formula	system	functional	remark	vertical PL energy, conduction band electron captured by the defect at q = +1 [eV]	E_opt (vertical), electron photoionization to the conduction band from charge 0 [eV]
beta-Ga2O3	H–N defect pair (H_i–N_O), oxygen site having 3 gallium neighbours, mean distance 1.87 Å, excess of spin-up over spin-down worth 1 μB at charge +1 and 0 μB at charge 0, charge 0 relaxed to a metastable form	r2SCAN	one charge is never the lowest (negative U); such energies were too low in their lab check	0.18	2.22